At the rev-vdW-DF2 level, Ge-for-S substitution in a freestanding 2H-phase WS2 monolayer (remark: not checked against measurements) shows a formation energy when neutral (from diamond-structure Ge and α-S) of 3.50 eV.